Calculated properties

1. Ti9Zn3C2N [P-3m1, no. 164]: DFT (LDA) (remark: doubtful: it includes the strain energy of another functional's geometry) mixing enthalpy with respect to Pm-3m Ti3ZnN and Pm-3m Ti3ZnC -2.104 meV per atom